Calculated properties

Task: estimate the MS-PBEl result for KAg3ZrSeS3 (#160) (remark: doubtful: the cell and its end members may not have kept one structure).
Answer: E_mix (ref. KAg3ZrSe4 and KAg3ZrS4, both P-43m) -4.191 meV atom⁻¹